According to PBEsol on rescaled r²SCAN geometries, the substitutional Al-Cl pair (both on Cu sites) in copper (Cu) (Fm3̄m, #225) (108-site supercell, pair separation 4.46 Å, lattice-site separation 4.37 Å, 2 common host neighbors) (remark: the same calculation in r2SCAN missed its lab check on indium's pairs in Cu and Ag) has a binding energy (positive if they attract) of -0.015 eV.
At the r²SCAN+rVV10//rev-vdW-DF2 level, SiCl adsorbed on the ScSi (010) face terminated by scandium and silicon (c axis shortest, b axis longest) (remark: the same calculation in rev-vdW-DF2 missed its lab check; a bond is so stretched that an adsorbate may be little more than its pieces) shows a formation energy (against SiH4(g), HCl(g) and H2(g)) of -1.97 eV.
According to r²SCAN+rVV10, the etch step (*Si)2(*SiF)CF → the surface without it + CF2(g) (CF2 leaving, with its neighbour's F; C in place of the reacting Si atom) on (100) silicon with a 2×1 dimer reconstruction and every dimer atom singly F-terminated (lateral cell size: 1.18 nm²) (remark: the saddle covers only part of the step) has a C-F distance at the transition state (a bond that the reaction forms) of 1.67 Å, a Si-F distance at the transition state (a bond that the reaction breaks) of 2.24 Å, a C-Si distance at the transition state (a bond that the reaction breaks, shortest of 3) of 1.92 Å, a C-Si distance at the transition state (a bond that the reaction breaks, longest of 3) of 2.90 Å and a lower bound on the transition state's imaginary frequency of 462 cm-1.
According to HSE06 at r²SCAN's lattice, the B_Si–Hᵢ pair in zircon-type hafnium silicate (charge 0, C1 symmetry, local vibrational mode: the 3rd highest of 4) (remark: its lab check passed, but had no case like this; may lie within the host's longitudinal optical band) has a harmonic wavenumber of 1151 cm-1.
According to LAK on r²SCAN geometries, an O atom (neighbours Ga at 1.83 Å (which has 3 O), In at 2.18 Å (5 O), In at 2.19 Å (5 O); 2.8 Å from the defect) at an O vacancy holding one H (charge 0; as H on metal; the missing O was bonded to 1 In and 2 Ga; nearest metals Ga at 1.6 Å, In at 2.1 Å, Ga at 2.4 Å, In at 3.5 Å and Zn at 3.5 Å) in low-density amorphous InGaZnO₄ (5.53 g/cm³) (remark: not checked against measurements; a learned potential made the glass; this form is never the stable one in HSE06) has an isotropic ¹⁷O hyperfine coupling of -88.0 MHz, a principal ¹⁷O hyperfine value (smallest in size) of -61.0 MHz, a principal ¹⁷O hyperfine value (middle in size) of -62.0 MHz and a principal ¹⁷O hyperfine value (largest in size) of -141 MHz.
According to harmonic transition-state theory on optB88-vdW//rev-vdW-DF2, MoF₆* dissociation to MoF₅* + F* on H/Mo(110) with 5.3 H atoms/nm² (periodic surface cell of 1.12 square nanometres) (remark: the same calculation in rev-vdW-DF2 missed its lab check on clean surfaces' barriers; any barrier to entering the layer is left out; DFT didn't follow the whole path; the saddle is mainly another motion than the bond's breaking; may be too fast, as any rise to the separated fragments isn't counted; further bonds break past the saddle) has a log10 of the reaction probability per collision from the gas (300 °C, if the layer doesn't block it) of 0.0.
According to PBEsol (partly with r²SCAN force constants) + T-matrix and Boltzmann transport, the Bᵢ defect in 4H-silicon carbide (polytype 4H, defect charge +1, defect conc. 1E20/cm3, excl. free-carrier scattering, directional avg.) (remark: the same calculation in r2SCAN missed its lab check on dopants that give free carriers; the defect's scattering is probably a little low; from a small supercell, whose images affect the defect strongly) has a lattice thermal conductivity at 300 K (with only the defect's force-constant change, as if it had no mass) of 274 W/(m K).
According to r²SCAN+rVV10, Y-substituted polar orthorhombic Hf₀.₅Zr₀.₅O₂ with Y on 6.25% of cation sites and 1.56% of the O sites vacant to compensate it (0 GPa, Hf₁₅Zr₁₅Y₂O₆₃ quasirandom supercell, single configuration) (remark: not checked against measurements) has a Hill bulk modulus of 214 GPa and a Hill shear modulus of 105 GPa.
At the scalar-relativistic ωB97M-V level, the Ar + Co system (two neutral atoms in free space) (lowest electronic state found, classical scattering, repulsive part of the potential, vs. center-of-mass energy) (remark: not checked against measurements) shows a momentum-transfer cross section (at 100 eV) of 3.06 Å², a momentum-transfer cross section (at 300 eV) of 1.80 Å², a momentum-transfer cross section (at 1000 eV) of 0.958 Å² and a momentum-transfer cross section (at 3000 eV) of 0.456 Å².
According to B2GP-PLYP-D3(BJ)//ωB97X-D3(BJ), the gas-phase ion-pair formation e⁻ + Si(OH)2(OEt) → Si(OH)(OEt)⁺ + OH⁻ + e⁻ (remark: not checked against measurements) has a thermochemical threshold energy at 0 K of 10.21 eV.
At the optB88-vdW//r²SCAN+rVV10 level, the reaction O-H* + MoO2Cl2 → O-MoO2Cl* + HCl at a full inhibitor layer of butyltrihydroxysilane (bound by Si(nBu)(OH)3 + OH* → SiC4H11O3* + H2O; 3.6 per nm²) on amorphous Al₂O₃ with 7.2 OH per 100 Å² of surface (1.11 nm² periodic slab model) (remark: not checked against measurements; one patch of a glass that a learned potential made; the separated products may be too high; the slab has a lower form) shows a reaction energy (from the separated reactants to the separated products) of 0.02 eV.
According to hybrid DFT (HSE06), Gd/F co-substituted polar orthorhombic Hf₀.₅Zr₀.₅O₂, Gd at 3.12% of the cation sublattice and F at 1.56% of the anion sublattice (0 GPa, Zr₁₆Hf₁₅GdO₆₃F quasirandom supercell, single configuration) has a mean static permittivity (at fixed strain) of 22.7, a static permittivity along the long axis a (at fixed strain) of 19.7, a static permittivity along b (at fixed strain) of 24.5 and a static permittivity along the polar axis c (at fixed strain) of 24.1.